Simulation summary

formula, space group, system, method, result
Na2LaAg(BO3)2, No. 14, -, Boltzmann equation in r2SCAN, mode-averaged phonon linewidth normalized by frequency at room temperature with the r2SCAN meta-GGA 12.5 %
Ga3Al7Se15, No. 8, -, r2SCAN meta-GGA, G-modulus 7 GPa; Young's modulus 18 GPa
HgGeSe3, No. 20, -, r2SCAN+rVV10, computed band gap 1.17 eV
Zn2Sn2AsP3, No. 5, -, HSE06 hybrid DFT, magnetic moment per atom 0.00 μB per atom
Ca5Y3Cu8O16, No. 123, -, r2SCAN meta-GGA, smallest principal value of ħω_p 0.66 eV; second-highest principal plasma energy divided by the highest 1; integrated solar absorptance A_sol of an optically flat surface 57 %; visible light transmittance of a film 10 nm thick 84 %; localised surface plasmon Q factor (−ε_1/ε_2) for 633 nm light 0.00; optical reflectance for 633 nm light 13 %
TlBaCu4Se4, No. 65, (131) facet, r2SCAN meta-GGA, surface energy σ 0.28 J/m^2
Be4Si11H21, No. 2, -, r2SCAN meta-GGA, E_form 0.00 eV/atom
WOBr4, No. 79, "temperature: 600, bands: hse06, carriers: holes, doping: 19", "AMSET without the carriers' screening of phonons (r2SCAN's bands fitted to HSE06's, with spin-orbit coupling)", "μ_h (AMSET, 600 K) 1 cm²/(V s); AMSET hole mobility along the second-best axis at 600 K 1 cm²/(V s); fraction of hole scattering due to polar phonons in the pure crystal at 600 K 62 %; intrinsic hole–polar-phonon scattering rate at 600 K 310.4 per ps; hole mobility at p = 10¹⁹ cm⁻³ and 600 K (AMSET) 0.0 cm²/(V s); σ (p = 10¹⁹ cm⁻³, 600 K, AMSET) 1 S/cm"